Calculated properties

BaCoCuP2 [I-4m2] / DFT (PBEsol) / enthalpy of formation -0.69 eV atom⁻¹
Al5 Ir4 W1 [P4/mmm, no. 123] / optB88-vdW (remark: doubtful: it includes the strain energy of another functional's geometry) / enthalpy of formation -0.72 eV atom⁻¹
W1 Zr5 [C2/m, no. 12] / PET-MAD-S 1.6 (machine-learned potential) / enthalpy of formation 0.09 eV atom⁻¹
H6 Na1 Ru1 Sc1 [F-43m, no. 216] / DFT (PBEsol) / enthalpy of formation -0.47 eV atom⁻¹